Calculations on tetragonal Hf1 Ni2 Si2 (space group #139) (cell and coordinates from the r²SCAN meta-GGA) with LAK + Boltzmann transport with a constant mean free path (remark: the same calculation in r2SCAN missed its lab check) yield an ordinary Hall effect (OHE) coefficient in a weak a-axis magnetic field at 295 K (negative for electrons) of 1.03 ×10⁻¹⁰ m³/C, an ordinary Hall resistivity per unit field ρH/B at 295 K for weak B along c (negative for electron-like conduction) of 0.185 ×10⁻¹⁰ m³/C and an ordinary RH at 295 K (low-field limit, directional average, negative if electron-like) of 0.749 ×10⁻¹⁰ m³/C. Calculations on hexagonal Cu1 Sb3 Ti5 (space group #193) (cell and coordinates from the r²SCAN meta-GGA) with HSE06 + Boltzmann transport with a constant mean free path (remark: the same calculation in r2SCAN missed its lab check; so anisotropic that a polycrystal's value can lie far from the mean) yield an ordinary Hall effect (OHE) coefficient in a weak a-axis magnetic field at 295 K (negative for electrons) of 5.91 ×10⁻¹⁰ m³/C, an ordinary Hall resistivity per unit field ρH/B at 295 K for weak B along c (negative for electron-like conduction) of -9.66 ×10⁻¹⁰ m³/C and an ordinary RH at 295 K (low-field limit, directional average, negative if electron-like) of 0.717 ×10⁻¹⁰ m³/C. Calculations on Y3Ag3Ga8 (space group Immm) (r2SCAN structure, axes a < b < c) with LAK + Boltzmann transport with a constant mean free path (remark: the same calculation in r2SCAN missed its lab check) yield an ordinary Hall effect (OHE) coefficient in a weak a-axis magnetic field at 295 K (negative for electrons) of -17.3 ×10⁻¹⁰ m³/C, an ordinary RH at 295 K (H ∥ b, low-field limit, negative if electron-like) of -9.37 ×10⁻¹⁰ m³/C, an ordinary Hall resistivity per unit field ρH/B at 295 K for weak B along c (negative for electron-like conduction) of -7.42 ×10⁻¹⁰ m³/C and an ordinary RH at 295 K (low-field limit, directional average, negative if electron-like) of -11.4 ×10⁻¹⁰ m³/C. Calculations on hexagonal Ir1 Lu1 Sn1 (space group #189) (cell and coordinates from the r²SCAN meta-GGA) with r2SCAN + SOC + Boltzmann transport with a constant mean free path (remark: the same calculation in r2SCAN missed its lab check; a component's sign depends on the scattering that is assumed; so anisotropic that a polycrystal's value can lie far from the mean) yield an ordinary Hall effect (OHE) coefficient in a weak a-axis magnetic field at 295 K (negative for electrons) of -0.925 ×10⁻¹⁰ m³/C, an ordinary Hall resistivity per unit field ρH/B at 295 K for weak B along c (negative for electron-like conduction) of 12.9 ×10⁻¹⁰ m³/C and an ordinary RH at 295 K (low-field limit, directional average, negative if electron-like) of 3.67 ×10⁻¹⁰ m³/C. With r2SCAN + Boltzmann transport with a constant mean free path, we obtain for orthorhombic P1 Re2 (space group #62) (geometry optimized at the r²SCAN level, axis convention b < a < c) (remark: this method missed its lab check) an ordinary Hall effect (OHE) coefficient in a weak a-axis magnetic field at 295 K (negative for electrons) of -1.51 ×10⁻¹⁰ m³/C, an ordinary RH at 295 K (H ∥ b, low-field limit, negative if electron-like) of -1.72 ×10⁻¹⁰ m³/C, an ordinary Hall resistivity per unit field ρH/B at 295 K for weak B along c (negative for electron-like conduction) of 0.688 ×10⁻¹⁰ m³/C and an ordinary RH at 295 K (low-field limit, directional average, negative if electron-like) of -0.847 ×10⁻¹⁰ m³/C. With r2SCAN + SOC + Boltzmann transport with a constant relaxation time, we obtain for hexagonal In1 Se2 Ta1 (space group #187) (cell and coordinates from the r²SCAN meta-GGA) (remark: the same calculation in r2SCAN missed its lab check on Hall coefficients for a constant mean free path; the lattice has imaginary phonons at 295 K in one or more functionals; a component's sign depends on the scattering that is assumed) an ordinary Hall effect (OHE) coefficient in a weak a-axis magnetic field at 295 K (negative for electrons) of 3.48 ×10⁻¹⁰ m³/C, an ordinary Hall resistivity per unit field ρH/B at 295 K for weak B along c (negative for electron-like conduction) of -2.38 ×10⁻¹⁰ m³/C and an ordinary RH at 295 K (low-field limit, directional average, negative if electron-like) of 1.52 ×10⁻¹⁰ m³/C. Calculations on cubic Ba1 Ir1 P1 (space group #198) (cell and coordinates from the r²SCAN meta-GGA) with r2SCAN + Boltzmann transport with a constant mean free path (remark: this method missed its lab check) yield an ordinary RH (295 K, B → 0) of 9.56 ×10⁻¹⁰ m³/C. Calculations on L21 ScCu2In (cell and coordinates from the r²SCAN meta-GGA) with r2SCAN + SOC + Boltzmann transport with a constant relaxation time (remark: the same calculation in r2SCAN missed its lab check on Hall coefficients for a constant mean free path; the mean Hall coefficient's sign depends on the scattering that is assumed) yield an ordinary RH (295 K, B → 0) of -0.278 ×10⁻¹⁰ m³/C.